First-principles data

Formula  Symmetry  Method  Mixing energy relative to ZnTe and ZnS in the P63mc structure [meV/atom]
Zn6Te5S  P31m  hybrid DFT (HSE06)  20.42